formula  system  functional  rise of the N (at 37.02 fs) [Å]  rise of the N (at 48.81 fs) [Å]  rise of the N (at 60.76 fs) [Å]  rise of the N (at 77.08 fs) [Å]
TiN(111), with a full layer of F in the places of the next N  recoil ejection of N from the surface, kick along the outward normal to the N atom, which has 6 N-Ti bonds to the surface and lies 2.45 Å below the highest atom, 0.93 nm² cell at 0 K, one trajectory after a recoil of 17.59 eV  r²SCAN molecular dynamics  3.55  4.08  4.52  5.05